Relaxed structures from a DFT study of these cases:
- dicarbonyl(cyclopentadienyl)(ethyl)ruthenium adsorbed on a full inhibitor layer of aniline (bound by aniline → C6H6N* + ½ H2; 4.5 per nm²) on bare TiN(100)
- the reaction RuCpEt(CO)2 → Ru(C5H5)Et(CO)* + CO* (RuCpEt(CO)2 = dicarbonyl(cyclopentadienyl)(ethyl)ruthenium) at a full inhibitor layer of aniline (bound by aniline → C6H6N* + ½ H2; 4.5 per nm²) on bare TiN(100)
- the reaction RuCpEt(CO)2 → Ru(C5H5)(CO)2* + Et* (RuCpEt(CO)2 = dicarbonyl(cyclopentadienyl)(ethyl)ruthenium) at a full inhibitor layer of aniline (bound by aniline → C6H6N* + ½ H2; 4.5 per nm²) on bare TiN(100)
- the reaction [C6H6N]* + RuCpEt(CO)2 → Et* + [C6H6N]Ru(C5H5)(CO)2 (RuCpEt(CO)2 = dicarbonyl(cyclopentadienyl)(ethyl)ruthenium) at a full inhibitor layer of aniline (bound by aniline → C6H6N* + ½ H2; 4.5 per nm²) on bare TiN(100)
- dicarbonyl(cyclopentadienyl)(ethyl)ruthenium adsorbed on a full inhibitor layer of aniline (bound by aniline → C6H6N* + ½ H2; 4.5 per nm²), less one molecule per cell, on bare TiN(100)
- the reaction RuCpEt(CO)2 → Ru(C5H5)(CO)2* + Et* (RuCpEt(CO)2 = dicarbonyl(cyclopentadienyl)(ethyl)ruthenium) at a full inhibitor layer of aniline (bound by aniline → C6H6N* + ½ H2; 4.5 per nm²), less one molecule per cell, on bare TiN(100)
- the reaction RuCpEt(CO)2 → Ru(C5H5)Et(CO)* + CO* (RuCpEt(CO)2 = dicarbonyl(cyclopentadienyl)(ethyl)ruthenium) at a full inhibitor layer of aniline (bound by aniline → C6H6N* + ½ H2; 4.5 per nm²), less one molecule per cell, on bare TiN(100)
- the reaction [C6H6N]* + RuCpEt(CO)2 → [C6H6N]Ru(C5H5)Et(CO)* + CO (RuCpEt(CO)2 = dicarbonyl(cyclopentadienyl)(ethyl)ruthenium) at a full inhibitor layer of aniline (bound by aniline → C6H6N* + ½ H2; 4.5 per nm²), less one molecule per cell, on bare TiN(100)

They can include metastable forms and reference structures, such as a clean host or a free molecule. Learned potentials proposed many of the starting structures, and made any amorphous part.

A slab (C42H42N87Ti80), relaxed in r2SCAN+rVV10 with the first 80 atoms held:
251
Lattice="13.3585 0 0 0 13.3585 0 0 0 27.5" pbc="T T F"
N 0 0 6
N 6.679 0 6
Ti 4.676 0.668 6
Ti 11.355 0.668 6
N 2.672 1.336 6
N 9.351 1.336 6
Ti 0.668 2.004 6
Ti 7.347 2.004 6
N 5.343 2.672 6
N 12.023 2.672 6
Ti 3.34 3.34 6
Ti 10.019 3.34 6
N 1.336 4.008 6
N 8.015 4.008 6
Ti 6.011 4.676 6
Ti 12.691 4.676 6
N 4.008 5.343 6
N 10.687 5.343 6
Ti 2.004 6.011 6
Ti 8.683 6.011 6
N 0 6.679 6
N 6.679 6.679 6
Ti 4.676 7.347 6
Ti 11.355 7.347 6
N 2.672 8.015 6
N 9.351 8.015 6
Ti 0.668 8.683 6
Ti 7.347 8.683 6
N 5.343 9.351 6
N 12.023 9.351 6
Ti 3.34 10.019 6
Ti 10.019 10.019 6
N 1.336 10.687 6
N 8.015 10.687 6
Ti 6.011 11.355 6
Ti 12.691 11.355 6
N 4.008 12.023 6
N 10.687 12.023 6
Ti 2.004 12.691 6
Ti 8.683 12.691 6
Ti 0 0 8.112
Ti 6.679 0 8.112
N 4.676 0.668 8.112
N 11.355 0.668 8.112
Ti 2.672 1.336 8.112
Ti 9.351 1.336 8.112
N 0.668 2.004 8.112
N 7.347 2.004 8.112
Ti 5.343 2.672 8.112
Ti 12.023 2.672 8.112
N 3.34 3.34 8.112
N 10.019 3.34 8.112
Ti 1.336 4.008 8.112
Ti 8.015 4.008 8.112
N 6.011 4.676 8.112
N 12.691 4.676 8.112
Ti 4.008 5.343 8.112
Ti 10.687 5.343 8.112
N 2.004 6.011 8.112
N 8.683 6.011 8.112
Ti 0 6.679 8.112
Ti 6.679 6.679 8.112
N 4.676 7.347 8.112
N 11.355 7.347 8.112
Ti 2.672 8.015 8.112
Ti 9.351 8.015 8.112
N 0.668 8.683 8.112
N 7.347 8.683 8.112
Ti 5.343 9.351 8.112
Ti 12.023 9.351 8.112
N 3.34 10.019 8.112
N 10.019 10.019 8.112
Ti 1.336 10.687 8.112
Ti 8.015 10.687 8.112
N 6.011 11.355 8.112
N 12.691 11.355 8.112
Ti 4.008 12.023 8.112
Ti 10.687 12.023 8.112
N 2.004 12.691 8.112
N 8.683 12.691 8.112
N 0.001 0.002 10.242
Ti 4.685 0.66 10.237
Ti 11.356 0.663 10.228
N 2.678 1.33 10.246
N 9.353 1.333 10.24
Ti 0.69 2.023 10.214
Ti 7.346 2 10.235
N 5.337 2.678 10.246
N 12.019 2.678 10.238
Ti 3.319 3.351 10.235
Ti 9.988 3.362 10.224
Ti 6.045 4.68 10.229
Ti 12.725 4.689 10.223
N 4.007 5.344 10.245
N 10.682 5.346 10.243
Ti 1.968 6.004 10.224
Ti 8.64 6.005 10.225
Ti 4.707 7.327 10.218
Ti 11.378 7.334 10.222
N 2.681 8.009 10.247
N 9.357 8.007 10.238
Ti 0.67 8.676 10.228
Ti 7.354 8.687 10.224
N 12.016 9.348 10.239
N 5.338 9.358 10.241
Ti 3.307 10.036 10.236
Ti 9.993 10.032 10.213
N 8.019 10.684 10.249
Ti 12.738 11.328 10.226
Ti 6.051 11.373 10.23
N 4.015 12.021 10.249
N 10.693 12.022 10.241
Ti 1.997 12.677 10.227
Ti 8.646 12.683 10.218
N 6.675 0.01 10.26
N 1.339 4.009 10.254
N 8.013 4.003 10.26
N -0.001 6.683 10.257
N 6.68 6.684 10.259
N 1.34 10.678 10.259
Ti 9.368 1.34 12.227
Ti 5.34 2.673 12.241
Ti 12.032 2.651 12.218
Ti 10.674 5.35 12.233
Ti 2.669 8.023 12.233
Ti 9.336 8.026 12.229
Ti 5.364 9.343 12.22
Ti 12.028 9.34 12.231
Ti 3.993 12.029 12.248
Ti 10.698 12.031 12.223
Ti 0.002 13.346 12.237
Ti 2.646 1.346 12.284
N 0.655 1.987 12.297
N 7.351 1.996 12.328
N 3.352 3.346 12.341
N 6.001 4.667 12.333
N 12.683 4.68 12.315
Ti 4.002 5.368 12.261
N 2.011 6.018 12.34
N 11.327 7.346 12.328
N 4.663 7.361 12.301
N 0.661 8.665 12.314
N 7.357 8.698 12.317
N 10.045 10.013 12.319
N 6.017 11.358 12.321
N 2.001 12.692 12.338
N 8.707 12.699 12.319
N 4.656 0.667 12.355
N 11.358 0.667 12.391
N 10.037 3.339 12.358
N 8.69 6.025 12.351
N 3.357 10.015 12.378
N 12.695 11.35 12.363
Ti 1.357 4.004 12.488
Ti 8.007 3.983 12.53
Ti 6.659 6.668 12.52
Ti 13.338 6.666 12.509
Ti 8.062 10.69 12.51
Ti 6.671 13.353 12.501
Ti 1.324 10.678 12.56
H 3.149 1.938 14.346
H 11.566 4.68 14.346
H 4.363 5.185 14.425
H 9.642 8.511 14.411
H 5.265 11.246 14.427
N 6.691 0.121 14.512
N 1.21 3.77 14.459
N 8.01 4.012 14.504
N 13.24 6.786 14.504
N 6.443 6.886 14.467
N 1.417 10.494 14.536
N 8.156 10.746 14.475
H 5.755 2.528 14.569
H 12.121 10.849 14.618
H 7.215 0.929 14.837
H 8.813 4.551 14.821
H 2.387 10.389 14.821
H 7.779 11.638 14.795
C 2.271 1.638 14.927
H 0.561 4.428 14.881
H 7.213 7.404 14.891
H 0.477 7.526 14.87
C 4.236 6.062 15.068
C 1.288 2.619 15.195
C 11.609 5.161 15.32
C 5.348 6.9 15.288
C 5.903 3.192 15.422
C 9.138 8.708 15.357
C 5.223 11.755 15.383
H 3.093 13.084 15.431
C 7.086 3.946 15.52
C 12.497 6.245 15.517
C 8.428 9.914 15.523
C 2.305 0.44 15.635
C 0.595 10.356 15.634
C 12.563 10.562 15.566
C 5.976 12.934 15.552
H 2.297 5.435 15.69
C 3.111 6.122 15.881
C 0.377 2.347 16.234
H 10.293 3.718 16.199
H 9.926 6.936 16.24
H 4.043 10.232 16.281
H 4.083 2.565 16.359
C 10.928 4.579 16.385
C 5.289 7.762 16.402
C 9.367 7.845 16.415
C 4.551 11.174 16.445
H 12.996 3.099 16.486
C 4.977 3.167 16.457
C 1.366 0.173 16.618
H 6.142 8.399 16.613
H 10.705 10.666 16.619
C 7.296 4.653 16.722
C 11.77 10.488 16.703
C 6.015 0.129 16.85
H 8.193 5.257 16.819
C 12.62 6.727 16.84
C 8.021 10.235 16.838
C 0.414 1.146 16.919
C 1.129 10.02 16.895
H 6.603 1.023 17.021
C 3.062 7.001 16.955
H 13.261 7.583 17.017
H 2.19 9.823 16.977
H 7.494 11.168 17.009
C 4.173 7.801 17.218
H 1.387 12.595 17.158
C 5.193 3.89 17.621
H 2.191 7.031 17.597
H 13.05 0.964 17.706
C 6.366 4.631 17.745
C 11.081 5.059 17.678
C 8.92 8.159 17.693
C 4.566 11.751 17.707
C 11.934 6.145 17.888
C 8.266 9.373 17.894
C 12.322 10.195 17.945
C 5.31 12.915 17.895
C 0.331 9.954 18.026
H 4.171 8.47 18.073
H 4.458 3.878 18.415
H 10.551 4.599 18.503
H 9.105 7.481 18.517
H 4.023 11.302 18.53
H 6.552 5.213 18.641
H 11.693 10.144 18.824
H 5.349 0.024 18.872
H 12.059 6.55 18.886
H 7.929 9.651 18.887
H 0.786 9.708 18.979

A slab (C51H52N87O2RuTi80), relaxed in r2SCAN+rVV10 with the first 80 atoms held:
273
Lattice="13.3585 0 0 0 13.3585 0 0 0 30" pbc="T T F"
N 0 0 6
N 6.679 0 6
Ti 4.676 0.668 6
Ti 11.355 0.668 6
N 2.672 1.336 6
N 9.351 1.336 6
Ti 0.668 2.004 6
Ti 7.347 2.004 6
N 5.343 2.672 6
N 12.023 2.672 6
Ti 3.34 3.34 6
Ti 10.019 3.34 6
N 1.336 4.008 6
N 8.015 4.008 6
Ti 6.011 4.676 6
Ti 12.691 4.676 6
N 4.008 5.343 6
N 10.687 5.343 6
Ti 2.004 6.011 6
Ti 8.683 6.011 6
N 0 6.679 6
N 6.679 6.679 6
Ti 4.676 7.347 6
Ti 11.355 7.347 6
N 2.672 8.015 6
N 9.351 8.015 6
Ti 0.668 8.683 6
Ti 7.347 8.683 6
N 5.343 9.351 6
N 12.023 9.351 6
Ti 3.34 10.019 6
Ti 10.019 10.019 6
N 1.336 10.687 6
N 8.015 10.687 6
Ti 6.011 11.355 6
Ti 12.691 11.355 6
N 4.008 12.023 6
N 10.687 12.023 6
Ti 2.004 12.691 6
Ti 8.683 12.691 6
Ti 0 0 8.112
Ti 6.679 0 8.112
N 4.676 0.668 8.112
N 11.355 0.668 8.112
Ti 2.672 1.336 8.112
Ti 9.351 1.336 8.112
N 0.668 2.004 8.112
N 7.347 2.004 8.112
Ti 5.343 2.672 8.112
Ti 12.023 2.672 8.112
N 3.34 3.34 8.112
N 10.019 3.34 8.112
Ti 1.336 4.008 8.112
Ti 8.015 4.008 8.112
N 6.011 4.676 8.112
N 12.691 4.676 8.112
Ti 4.008 5.343 8.112
Ti 10.687 5.343 8.112
N 2.004 6.011 8.112
N 8.683 6.011 8.112
Ti 0 6.679 8.112
Ti 6.679 6.679 8.112
N 4.676 7.347 8.112
N 11.355 7.347 8.112
Ti 2.672 8.015 8.112
Ti 9.351 8.015 8.112
N 0.668 8.683 8.112
N 7.347 8.683 8.112
Ti 5.343 9.351 8.112
Ti 12.023 9.351 8.112
N 3.34 10.019 8.112
N 10.019 10.019 8.112
Ti 1.336 10.687 8.112
Ti 8.015 10.687 8.112
N 6.011 11.355 8.112
N 12.691 11.355 8.112
Ti 4.008 12.023 8.112
Ti 10.687 12.023 8.112
N 2.004 12.691 8.112
N 8.683 12.691 8.112
N 13.348 0.003 10.242
Ti 4.699 0.647 10.208
Ti 11.371 0.669 10.235
N 2.668 1.326 10.243
Ti 0.645 2.004 10.232
Ti 7.359 2 10.234
N 5.335 2.675 10.232
Ti 10.001 3.342 10.242
Ti 3.295 3.353 10.222
Ti 6.057 4.674 10.213
Ti 12.736 4.667 10.242
N 4.008 5.346 10.241
N 10.689 5.34 10.248
Ti 1.957 6.01 10.222
Ti 8.644 6.002 10.225
Ti 4.715 7.345 10.22
Ti 11.395 7.325 10.228
N 2.682 8.01 10.244
N 9.362 8.008 10.247
Ti 0.676 8.697 10.222
Ti 7.349 8.697 10.241
N 5.34 9.36 10.246
N 12.017 9.355 10.238
Ti 3.323 10.033 10.219
Ti 9.989 10.034 10.221
N 1.342 10.683 10.248
Ti 6.053 11.357 10.239
Ti 12.732 11.363 10.208
N 4.009 12.021 10.245
N 10.686 12.027 10.248
Ti 1.959 12.675 10.217
Ti 8.642 12.694 10.232
N 6.674 0.003 10.263
N 9.357 1.331 10.261
N 12.013 2.679 10.267
N 1.335 4.001 10.259
N 8.021 4.002 10.26
N 0.002 6.684 10.255
N 6.682 6.686 10.251
N 8.018 10.686 10.26
Ti 2.655 1.33 12.224
Ti 5.327 2.662 12.2
Ti 4.014 5.356 12.217
Ti 10.685 5.351 12.238
Ti 2.677 8.031 12.232
Ti 9.361 8.026 12.237
Ti 12.036 9.346 12.218
Ti 4.001 12.017 12.229
Ti 10.7 12.008 12.249
N 4.633 0.668 12.32
N 11.34 0.673 12.299
Ti 9.348 1.332 12.34
N 0.667 1.976 12.334
N 7.33 2.012 12.303
Ti 12.023 2.68 12.342
N 3.344 3.335 12.343
N 10.014 3.353 12.333
N 5.99 4.652 12.303
N 12.698 4.682 12.324
N 2.033 6.023 12.318
N 4.664 7.344 12.301
N 0.675 8.705 12.307
N 7.364 8.703 12.341
Ti 5.343 9.332 12.269
N 3.36 10.018 12.32
N 10.052 10 12.334
N 12.686 11.33 12.259
N 8.688 12.688 12.291
N 8.694 6.017 12.353
N 11.36 7.345 12.361
N 5.992 11.371 12.375
N 1.996 12.682 12.36
Ti 6.627 0.001 12.544
Ti 1.384 3.999 12.525
Ti 8.029 4.012 12.524
Ti 0.002 6.695 12.523
Ti 6.681 6.686 12.478
Ti 13.341 13.346 12.5
Ti 1.362 10.683 12.563
Ti 8.052 10.703 12.56
N 6.458 6.651 14.422
N 6.666 0.368 14.484
H 7.184 1.241 14.538
O 9.352 1.188 14.452
O 11.951 2.988 14.507
N 1.352 3.952 14.496
N 7.885 3.968 14.515
N 0.23 6.746 14.476
H 5.8 9.236 14.486
N 1.354 10.503 14.517
N 8.271 10.976 14.483
H 10.803 12.25 14.463
C 12.836 13.094 14.522
H 3.948 3.32 14.639
H 10.293 5.166 14.648
H 11.593 8.539 14.594
H 3.025 12.607 14.648
H 0.375 4.089 14.747
H 0.976 6.095 14.724
H 8.276 11.979 14.656
H 12.509 0.732 14.815
H 7.024 3.5 14.793
H 6.791 5.769 14.804
H 8.045 8.35 14.811
H 0.84 9.668 14.794
H 12.11 11.057 14.754
C 11.795 12.085 14.943
C 5.124 8.57 15.037
H 0.412 12.927 15.057
C 5.503 7.225 15.212
H 5.518 11.437 15.192
C 9.835 1.319 15.542
C 12.076 8.324 15.545
C 11.608 2.553 15.57
C 3.434 3.31 15.593
C 2.062 3.621 15.626
C 8.509 4.462 15.642
C 9.763 5.09 15.595
C 13.113 7.375 15.597
H 3.799 10.143 15.621
C 1.686 11.233 15.638
C 2.557 12.334 15.59
C 8.289 8.9 15.714
C 8.45 10.29 15.66
C 4.07 9.107 15.76
C 6.408 13.297 15.768
C 5.79 12.067 16.032
H 11.536 12.162 16.004
C 4.839 6.482 16.203
H 5.144 5.457 16.378
H 3.484 0.584 16.642
H 10.778 9.626 16.625
H 7.336 1.658 16.687
H 5.17 2.73 16.695
C 10.39 5.53 16.747
H 11.371 5.978 16.679
C 3.385 8.34 16.695
C 11.577 8.902 16.7
C 2.805 13.103 16.713
C 4.124 3.009 16.756
H 8.87 12.052 16.831
C 6.806 0.727 16.867
C 1.426 3.602 16.887
H 0.363 3.82 16.94
C 7.891 4.368 16.906
H 1.074 6.325 16.93
C 3.797 7.03 16.928
C 0.276 7.056 16.87
H 8.126 7.166 16.94
C 8.309 8.232 16.925
C 1.123 10.91 16.887
C 8.731 10.975 16.859
Ru 10.881 1.673 16.965
H 6.904 3.922 16.974
H 0.457 10.059 16.953
H 2.565 8.773 17.252
C 5.572 11.651 17.333
H 5.107 10.689 17.514
H 3.301 6.421 17.677
C 12.084 8.557 17.948
C 2.216 12.79 17.931
C 3.491 3.017 17.993
C 2.131 3.314 18.043
C 9.779 5.398 17.988
C 13.122 7.63 18.02
C 1.383 11.677 18.01
C 8.514 4.825 18.054
C 8.543 8.92 18.111
C 8.771 10.294 18.065
C 6.562 0.313 18.166
H 11.815 12.472 18.249
H 0.101 1.221 18.392
C 5.941 12.45 18.409
C 11.532 0.119 18.52
C 12.404 1.232 18.616
H 2.424 0.034 18.807
C 10.217 0.576 18.842
H 11.673 9.006 18.844
H 9.32 13.334 18.841
H 4.041 2.773 18.894
H 10.276 5.758 18.88
H 6.873 0.945 18.991
C 11.632 2.37 19.014
H 1.61 3.315 18.995
H 8.001 4.737 19.005
H 0.179 7.35 18.982
H 8.963 10.844 18.98
H 0.923 11.404 18.954
H 8.553 8.391 19.056
C 10.283 1.964 19.167
H 12.004 3.374 19.151
H 5.758 12.118 19.423
H 9.459 2.594 19.458

A slab (C51H52N87O2RuTi80), relaxed in r2SCAN+rVV10 with the first 80 atoms held:
273
Lattice="13.3585 0 0 0 13.3585 0 0 0 30" pbc="T T F"
N 0 0 6
N 6.679 0 6
Ti 4.676 0.668 6
Ti 11.355 0.668 6
N 2.672 1.336 6
N 9.351 1.336 6
Ti 0.668 2.004 6
Ti 7.347 2.004 6
N 5.343 2.672 6
N 12.023 2.672 6
Ti 3.34 3.34 6
Ti 10.019 3.34 6
N 1.336 4.008 6
N 8.015 4.008 6
Ti 6.011 4.676 6
Ti 12.691 4.676 6
N 4.008 5.343 6
N 10.687 5.343 6
Ti 2.004 6.011 6
Ti 8.683 6.011 6
N 0 6.679 6
N 6.679 6.679 6
Ti 4.676 7.347 6
Ti 11.355 7.347 6
N 2.672 8.015 6
N 9.351 8.015 6
Ti 0.668 8.683 6
Ti 7.347 8.683 6
N 5.343 9.351 6
N 12.023 9.351 6
Ti 3.34 10.019 6
Ti 10.019 10.019 6
N 1.336 10.687 6
N 8.015 10.687 6
Ti 6.011 11.355 6
Ti 12.691 11.355 6
N 4.008 12.023 6
N 10.687 12.023 6
Ti 2.004 12.691 6
Ti 8.683 12.691 6
Ti 0 0 8.112
Ti 6.679 0 8.112
N 4.676 0.668 8.112
N 11.355 0.668 8.112
Ti 2.672 1.336 8.112
Ti 9.351 1.336 8.112
N 0.668 2.004 8.112
N 7.347 2.004 8.112
Ti 5.343 2.672 8.112
Ti 12.023 2.672 8.112
N 3.34 3.34 8.112
N 10.019 3.34 8.112
Ti 1.336 4.008 8.112
Ti 8.015 4.008 8.112
N 6.011 4.676 8.112
N 12.691 4.676 8.112
Ti 4.008 5.343 8.112
Ti 10.687 5.343 8.112
N 2.004 6.011 8.112
N 8.683 6.011 8.112
Ti 0 6.679 8.112
Ti 6.679 6.679 8.112
N 4.676 7.347 8.112
N 11.355 7.347 8.112
Ti 2.672 8.015 8.112
Ti 9.351 8.015 8.112
N 0.668 8.683 8.112
N 7.347 8.683 8.112
Ti 5.343 9.351 8.112
Ti 12.023 9.351 8.112
N 3.34 10.019 8.112
N 10.019 10.019 8.112
Ti 1.336 10.687 8.112
Ti 8.015 10.687 8.112
N 6.011 11.355 8.112
N 12.691 11.355 8.112
Ti 4.008 12.023 8.112
Ti 10.687 12.023 8.112
N 2.004 12.691 8.112
N 8.683 12.691 8.112
N 13.348 0.003 10.243
Ti 4.699 0.647 10.208
Ti 11.371 0.67 10.235
N 2.668 1.326 10.243
Ti 0.645 2.004 10.232
Ti 7.359 2 10.234
N 5.335 2.675 10.232
Ti 10.002 3.342 10.241
Ti 3.296 3.353 10.222
Ti 6.056 4.675 10.213
Ti 12.737 4.667 10.241
N 4.008 5.346 10.241
N 10.689 5.34 10.248
Ti 1.957 6.01 10.222
Ti 8.644 6.002 10.225
Ti 4.715 7.345 10.22
Ti 11.395 7.325 10.228
N 2.682 8.01 10.245
N 9.362 8.008 10.247
Ti 0.676 8.697 10.221
Ti 7.349 8.698 10.24
N 5.34 9.36 10.246
N 12.017 9.355 10.238
Ti 3.323 10.033 10.219
Ti 9.989 10.034 10.22
N 1.342 10.683 10.249
Ti 6.052 11.357 10.238
Ti 12.732 11.363 10.208
N 4.008 12.021 10.245
N 10.685 12.027 10.248
Ti 1.959 12.676 10.217
Ti 8.642 12.694 10.232
N 6.674 0.003 10.263
N 9.357 1.331 10.261
N 12.013 2.679 10.267
N 1.336 4.001 10.259
N 8.021 4.002 10.26
N 0.002 6.684 10.254
N 6.682 6.687 10.251
N 8.018 10.686 10.26
Ti 2.655 1.33 12.224
Ti 5.328 2.662 12.2
Ti 10.686 5.35 12.238
Ti 4.014 5.356 12.218
Ti 2.677 8.031 12.233
Ti 9.361 8.025 12.236
Ti 12.035 9.347 12.218
Ti 4 12.018 12.228
Ti 10.699 12.008 12.249
N 4.633 0.668 12.32
N 11.34 0.674 12.299
Ti 9.347 1.333 12.338
N 0.666 1.976 12.333
N 7.329 2.011 12.303
Ti 12.023 2.679 12.342
N 3.344 3.335 12.343
N 10.013 3.353 12.332
N 5.99 4.652 12.301
N 12.698 4.682 12.322
N 2.032 6.023 12.319
N 4.664 7.344 12.3
N 0.675 8.705 12.305
N 7.365 8.704 12.342
Ti 5.343 9.333 12.268
N 3.36 10.018 12.321
N 10.052 10 12.333
N 12.686 11.33 12.259
N 8.688 12.687 12.291
N 8.694 6.016 12.353
N 11.36 7.345 12.361
N 5.991 11.371 12.374
N 1.996 12.682 12.362
Ti 6.627 0 12.544
Ti 1.383 3.999 12.526
Ti 8.029 4.013 12.525
Ti 0.001 6.696 12.523
Ti 6.68 6.687 12.477
Ti 13.34 13.346 12.501
Ti 1.361 10.683 12.564
Ti 8.051 10.701 12.563
N 6.457 6.65 14.42
N 6.666 0.363 14.484
H 7.19 1.233 14.542
O 9.355 1.182 14.453
O 11.945 2.995 14.502
N 1.35 3.951 14.496
N 7.88 3.961 14.514
N 0.224 6.746 14.477
H 5.784 9.229 14.494
N 1.345 10.491 14.516
N 8.268 10.978 14.483
H 10.798 12.254 14.461
C 12.832 13.096 14.523
H 3.935 3.275 14.642
H 11.58 8.534 14.595
H 8.279 11.983 14.649
H 0.374 4.1 14.745
H 10.274 5.186 14.669
H 0.974 6.101 14.725
H 2.997 12.606 14.675
H 12.509 0.735 14.816
H 7.022 3.483 14.785
H 6.794 5.769 14.799
H 8.011 8.358 14.842
H 0.838 9.648 14.783
H 12.103 11.061 14.759
C 11.789 12.09 14.944
C 5.11 8.558 15.04
H 0.408 12.924 15.057
C 5.492 7.213 15.207
H 5.5 11.437 15.183
C 9.838 1.32 15.541
C 12.057 8.312 15.547
C 11.605 2.564 15.567
C 3.421 3.279 15.596
C 2.054 3.61 15.627
C 8.49 4.46 15.647
C 9.738 5.099 15.613
C 13.096 7.366 15.599
H 3.779 10.123 15.632
C 1.667 11.212 15.647
C 2.531 12.319 15.613
C 8.26 8.915 15.739
C 8.44 10.302 15.669
C 4.052 9.086 15.764
C 6.4 13.29 15.766
C 5.775 12.063 16.024
H 11.528 12.171 16.004
C 4.823 6.457 16.184
H 5.127 5.431 16.349
H 10.754 9.609 16.627
H 3.444 0.561 16.687
H 7.337 1.643 16.692
H 5.148 2.681 16.702
H 11.326 6.001 16.713
C 3.366 8.31 16.69
C 11.553 8.885 16.703
C 2.771 13.075 16.747
C 4.107 2.975 16.761
C 10.349 5.544 16.771
H 8.893 12.072 16.815
C 6.801 0.714 16.868
C 1.416 3.602 16.887
H 0.355 3.832 16.938
C 7.86 4.358 16.905
H 1.052 6.312 16.934
C 0.252 7.041 16.873
C 3.776 6.997 16.91
H 0.442 10.014 16.943
C 1.103 10.869 16.889
C 8.736 10.998 16.858
Ru 10.882 1.683 16.965
H 6.876 3.902 16.961
H 8.081 7.198 16.986
C 8.276 8.261 16.958
H 2.544 8.737 17.249
C 5.551 11.644 17.324
H 5.079 10.686 17.502
H 3.278 6.38 17.65
C 3.473 2.997 17.998
C 2.116 3.31 18.045
C 9.727 5.403 18.006
C 13.094 7.609 18.024
C 12.055 8.536 17.951
C 1.354 11.625 18.022
C 2.182 12.742 17.96
C 8.467 4.819 18.059
C 8.524 8.961 18.134
C 8.772 10.331 18.071
C 6.552 0.298 18.165
H 11.799 12.477 18.255
H 0.096 1.216 18.401
C 5.923 12.438 18.404
C 11.52 0.126 18.524
C 12.398 1.234 18.621
C 10.207 0.591 18.838
H 11.641 8.981 18.847
H 2.384 13.335 18.843
H 9.306 13.354 18.834
H 4.02 2.752 18.9
H 10.213 5.767 18.903
H 6.864 0.926 18.993
C 11.631 2.377 19.013
H 1.594 3.32 18.996
H 7.945 4.725 19.005
H 0.147 7.325 18.986
H 8.977 10.889 18.978
H 0.894 11.337 18.961
H 12.009 3.38 19.148
H 8.532 8.443 19.086
C 10.279 1.98 19.16
H 9.457 2.615 19.445
H 5.734 12.104 19.416
